At the ωB97M-V//ωB97X-D3(BJ) level, removal of one neutral bromine atom from gaseous RhBr4⁻ to leave RhBr3⁻ (remark: not checked against measurements; unsure, as CCSD(T) disagrees; a ground state's spin is unsure) shows an E_diss at 0 K of 1.83 eV.

According to r2SCAN+rVV10//rev-vdW-DF2, SiHI2 adsorbate on Ni-terminated δ-Ni2Si(100) (lattice axes b < a < c) (remark: the same calculation in rev-vdW-DF2 missed its lab check; some starts fell apart, so it may be short-lived) has an E_form (ref. HI(g), SiH4(g), H2(g)) of -4.37 eV.

At the HSE06 level, interstitial O in amorphous InGaZnO4 (cooled at 270 K/ps) (at a site where it rests at charge 0 as a peroxide ion, with O bonded to Ga at 1.90 Å, Ga at 2.04 Å, and O bonded to In at 2.31 Å, Zn at 2.31 Å, In at 2.63 Å, Fermi level at the conduction band minimum, against ½O2) (remark: a learned potential made the glass; not checked against measurements, and a related check on crystals missed; one site in one model) shows a ΔE_f (charge 0) of 0.90 eV and a ΔE_f (charge -2) of -0.96 eV.

According to r2SCAN+rVV10, the reaction CHO2* → CHO* + O* at a full inhibitor layer of HCOOH (bound by HCOOH → CHO2* + ½ H2; 7.6 per nm²) on bare ruthenium(0001) (1.57 nm² surface unit cell) (remark: this method missed its lab check on layers' densities and losses; the products may lie far above their lowest places) has a ΔE_rxn to the adsorbed products of 2.12 eV.

According to rev-vdW-DF2, the band of the antisymmetric C-H stretch of CH3 bonded to O (mixed with the symmetric C-H stretch of CH3 bonded to C; 2 modes per cell) at the reacting site after the step N-H* + Hf(MeCp)2Me(OMe) → N-Hf(MeCp)2(OMe)* + CH4 on (0001)-oriented β-Si3N4 with 6.0 NH2 and 6.0 NH surface species per nm² (1.5 nm² supercell) (remark: the product may have lower forms) has a mean bond distance of the stretching bonds of 1.106 Å.

At the HSE06 level, the Vac_As-Vac_In associate in CuAu-type In0.5Ga0.5As (alloy with ordered site occupancies, energetically preferred defect structure taken separately for each charge) (remark: not checked against measurements) shows a change in defect formation energy at -1.5% volumetric strain under hydrostatic deformation, charge state 0 of -46 meV, a change in defect formation energy at +1.5% volumetric strain under hydrostatic deformation, charge state 0 of 24 meV, a change in defect formation energy at -2% biaxial strain in the (001) plane for charge state 0 of -145 meV, a change in defect formation energy at +2% biaxial strain in the (001) plane for charge state 0 of 19 meV, a formation energy at -1% strain under uniaxial stress along [100] (tetragonal axes) relative to the unstrained crystal, charge state 0, energetically most favourable orientation of -65 meV and a formation energy at +1% strain under uniaxial stress along [100] (tetragonal axes) relative to the unstrained crystal, charge state 0, energetically most favourable orientation of -27 meV.

According to ωB97M-V//ωB97X-D3(BJ), the gas-phase dissociation HfCp(OH)2⁺ → Hf(OH)2⁺ + Cp (remark: not checked against measurements) has an E_diss at 0 K of 5.00 eV.

At the TASK on r2SCAN geometries level, P42/mnm SnO2 containing 5.7×10²⁰ Ce atoms/cm³ in place of 2.08% of the Sn atoms (periodic dopants in the neutral charge state, lattice vectors of the r2SCAN-relaxed undoped host, spin-orbit effects omitted) (remark: not checked against measurements) shows a mean energy of the Ce f level in the conduction band (above the valence band edge) of 3.07 eV, a bottom of the Ce f level in the conduction band (above the valence band edge) of 2.66 eV, a top of the Ce f level in the conduction band (above the valence band edge) of 3.51 eV, a filling of the Ce f level in the conduction band of 0.0 % and a share on Ce of the Ce f level in the conduction band of 92 %.

According to transition-state theory on HSE06-D3(BJ)//r2SCAN+rVV10, the reaction C2F3O2* + H* → CF3COOH at a full inhibitor layer of CF3COOH (bound by CF3COOH + OH* → C2O2F3* + H2O; 3.6 per nm²) on a-Al2O3 (7.2 OH/nm²) (1.11 nm² surface unit cell) (remark: r2SCAN+rVV10 missed its lab check on layers' densities and losses; one patch of a glass that a learned potential made; the loss may only thin the layer; the slab has a lower form) has a log₁₀ of the net reaction rate per surface site (s⁻¹) at 150 °C, side reactions ignored of 0.2, a log₁₀ of the net reaction rate per surface site (s⁻¹) at 250 °C, side reactions ignored of 3.6, a log₁₀ of the net reaction rate per surface site (s⁻¹) at 350 °C, side reactions ignored of 5.8 and a log₁₀ of the net reaction rate per surface site (s⁻¹) at 450 °C, side reactions ignored of 7.2.

At the r2SCAN+rVV10 level, the etch step (*O)2SiF2 + SF4(g) → (*O)SiF3 + *OSF3 (SF4 breaking the Si-O back bond) on low-quartz SiO2 (0001) surface covered with geminal silanols at 9.7 OH groups per nm² (1.44 nm² supercell) (remark: not checked against measurements) shows an adsorption energy E_ads before reaction (negative = exothermic) of -0.58 eV, a product energy relative to the separated reactants of 1.32 eV and a reaction energy E_rxn of product formation at the best site located, referenced to infinitely separated reactants of 1.01 eV.

At the LAK + Boltzmann transport level, Al/Pt-terminated B20 PtAl(100) with a flat, clean surface (cut with its top layer 0.92 Å above the next (Al/Pt) layer, termination variant 1, primitive surface cell) (remark: the same calculation in r2SCAN missed its lab check on pure metals; leaves out conduction by topological surface states) shows a degree of diffuse electron scattering, 1 - p (0 when purely specular) of 0.415, a surface-scattering contribution to the resistivity–thickness product per surface, thick-film limit, averaged over current directions of 32.19 μΩ cm nm, a surface-induced resistivity increment times thickness, Δρ_s·d, per surface (thick film, transport along the lower-resistivity of two orthogonal surface axes) of 29.99 μΩ cm nm, a surface-scattering resistivity contribution times thickness, per surface of a thick film, with current along the more resistive of two perpendicular in-plane directions of 34.40 μΩ cm nm, a diffuse scattering fraction 1 - p before relaxation (0 for specular scattering) of 0.392 and a dρ/d(1/t) per surface in the thick-film limit for specularity parameter p = 0 of 77.54 μΩ cm nm.

According to HSE06, Al on Si's site next to N on Si's site in diamond cubic Si (Fd-3m) (in its lowest form at each charge) (remark: a charge isn't stable at this strain) has a defect level E(0/-1) − E_v, hydrostatic strain with ΔV/V₀ = -1.5% of 1.161 eV and a charge transition level ε(0/-1) relative to the VBM at -2% biaxial strain in the (001) plane, most favorable defect orientation of 1.020 eV.

At the r2SCAN level, the O_N-H_i associate in sinoite (N2OSi2) (net charge 0 e) shows a q_Bader(O) for one atom 4.1 Å from the defect center of -1.64 e, a q_Bader(O) for one atom 4.3 Å from the defect center of -1.64 e, a q_Bader(N) for one atom 4.6 Å from the defect center of -2.31 e, a q_Bader(N) for one atom 4.7 Å from the defect center of -2.31 e and a q_Bader(Si) for one atom 5.1 Å from the defect center of 3.13 e.

At the RPBE//rev-vdW-DF2 level, COOH* dissociation into CO* and OH* on Ir(111) (remark: not checked against measurements) shows a reaction energy with each species adsorbed separately of -0.31 eV.

According to r2SCAN, an O atom (bonded to 3 In and 1 Ga; 3.97 Å from the defect) at interstitial H (charge +1; as a hydroxyl; nearest metals Ga at 2.4 Å, In at 2.4 Å, In at 2.7 Å, Zn at 2.8 Å and Zn at 3.0 Å) in a-In–Ga–Zn–O with cation ratio In:Ga:Zn = 2:1:2 (remark: such values missed their lab check; a learned potential made the glass) has a C_Q (e²qQ/h) of ¹⁷O of -1.21 MHz and an asymmetry η_Q of the quadrupole coupling tensor of 0.56.

At the r2SCAN+rVV10 level, the reaction C2H2(g) → C2H2* (addition to dangling bonds; one C atom bonds to the bare site) at a bare Si atom on otherwise H-covered 4H-SiC(11-20) (co-adsorbed H on an adjacent C, slab supercell with 1.07 nm² surface area per side) (remark: the saddle covers only part of the step; the saddle may be that of another motion) shows a Bader charge of the reacting Si atom at the transition state of 2.21 e and a Bader charge of the reacting C atom at the transition state of -0.20 e.

According to ωB97X-D3(BJ), the Ir(CH2CHCH2)(CO)3 + CH3OH → Ir(CH3O)(CO)3 + CH3CHCH2 protolysis transition state in the gas phase (singlet pathway) has a r(Ir–C) for the bond being broken of 2.31 Å, an Ir–C Mayer BO (bond being broken) of 0.62, a r(H–O) for the bond being broken of 1.19 Å, a H–O Mayer BO (bond being broken) of 0.45, a d(Ir–O) of the forming bond of 2.08 Å and a Mayer's bond order for the nascent iridium-oxygen bond of 0.43.

At the optB88-vdW//rev-vdW-DF2 level, the reaction Rh(Cp)* + O* → Rh* + cyclo[CH(O)CHCHCHCH]* on Rh(111) (remark: this method puts whole depositions too far uphill) shows a reaction energy with each species adsorbed separately of 1.11 eV.

According to r2SCAN-D4//ωB97X-D3(BJ), the dissociative attachment process e + GaH(AsH3) → H + Ga(AsH3)⁻ in the gas phase (remark: not checked against measurements) has a thermodynamic threshold energy at 0 K of 2.10 eV.

At the LDA level, t-phase HfO2 (space group P42/nmc) (polar-phase (101) in-plane lattice, ε_∥ = 0%, this phase in its lowest-energy epitaxial orientation) (remark: the same calculation in r2SCAN+rVV10 missed its lab check) shows an energy difference from the polar Pca2_1 film, E − E_film(Pca2_1) of 70.1 meV per formula unit.

At the HSE06 level, polar orthorhombic Hf0.5Zr0.5O2 (space group 29) with cation-site Sb at 12.5% and compensating O vacancies on 3.12% of the O sublattice (fully relaxed, one Hf14Zr14Sb4O62 special quasirandom structure (SQS), single-domain, x_1 along the long axis and x_3 along P, with P referenced to fluorite) (remark: not checked against measurements) shows a piezoelectric stress coefficient e31 of -2.59 C/m2, a piezoelectric stress coefficient e32 of -2.29 C/m2, a piezoelectric stress coefficient e15 of -0.91 C/m2 and a piezoelectric stress coefficient e24 of 0.64 C/m2.

At the r2SCAN level, Al5W (P6322) (r2SCAN structure) shows a ballistic conductance per unit area across the (0001) plane of 0.281 ×10¹⁵ S/m², a ballistic conductance per unit area across the (10-10) plane of 0.319 ×10¹⁵ S/m², a ballistic conductance per unit area across the (11-20) plane of 0.325 ×10¹⁵ S/m² and a ballistic conductance per unit area across the (10-11) plane of 0.306 ×10¹⁵ S/m².

At the transition-state theory on HSE06-D3(BJ)//r2SCAN+rVV10 with a ωB97M-V cluster correction level, the etch step (*Ge)2(*GeH)GeH + HF(g) → (*Ge)2GeHF + *GeH2 (HF breaking the Ge-Ge dimer bond) on Ge(100)-(2×1):H with one H per dimer atom (1.28 nm² supercell) (remark: r2SCAN+rVV10 missed its lab check on barriers) shows a log10 of the reaction rate per free site in s⁻¹ from the gas phase at 1 Torr and 25 °C of -19.7, a log10 of the reaction rate per free site in s⁻¹ from the gas phase at 1 Torr and 250 °C of -9.7, a log10 of the reaction rate per free site in s⁻¹ from the gas phase at 1 Torr and 600 °C of -4.3 and a base-10 logarithm of the first-order rate constant in s⁻¹ for reaction of the adsorbed reactant at 25 °C of -13.0.

At the detailed balance with unit sticking on RPBE//rev-vdW-DF2 level, BHF2 on Mo(110) (remark: the same calculation in rev-vdW-DF2 missed its lab check on binding energies) shows a lg(k_des/s⁻¹) at T = 200 °C of 11.5, a lg(k_des/s⁻¹) at T = 300 °C of 12.4 and a lg(k_des/s⁻¹) at T = 400 °C of 13.0.